Computed values

With PBEsol on HSE06 geometries, we obtain for the Ti–Li complex (Ti_Ga–Li_Ga) in monoclinic gallium oxide (net charge +2, spin state S = 3/2, lattice sites: Ga (4 × O, d_avg = 1.84 Å) and Ga (6 × O, d_avg = 2.00 Å), symmetry ~Cs) (remark: the ground state is unsure) a combined contribution of all gallium atoms to the net spin magnetisation of -0.05 electrons, a combined contribution of all lithium atoms to the net spin magnetisation of -0.01 electrons, a combined contribution of all oxygen atoms to the net spin magnetisation of 3.06 electrons and a combined contribution of all titanium atoms to the net spin magnetisation of 0.00 electrons.

With r²SCAN on HSE06 geometries, we obtain for the Si–Li complex (Si_Ga–Li_Ga) in wurtzite gallium nitride (spin-1 center in the +1 charge state, symmetry close to C1) a combined contribution of all gallium atoms to the net spin magnetisation of -0.05 electrons, a combined contribution of all lithium atoms to the net spin magnetisation of 0.05 electrons, a combined contribution of all nitrogen atoms to the net spin magnetisation of 2.00 electrons and a combined contribution of all silicon atoms to the net spin magnetisation of 0.00 electrons.

Calculations on a W dopant on an In site in InGaZnO4 (IGZO) (P2/m) (Ga and Zn ordered in rows, charge +1, spin 1, on the In site with 6 O at a mean 2.19 Å, about C2h symmetry) with DD-PBE0 on HSE06 geometries (remark: sensitive to the k-mesh) yield a combined contribution of all gallium atoms to the net spin magnetisation of 0.01 electrons, a combined contribution of all indium atoms to the net spin magnetisation of 0.07 electrons, a combined contribution of all oxygen atoms to the net spin magnetisation of 0.38 electrons, a combined contribution of all tungsten atoms to the net spin magnetisation of 1.53 electrons and a combined contribution of all zinc atoms to the net spin magnetisation of 0.01 electrons.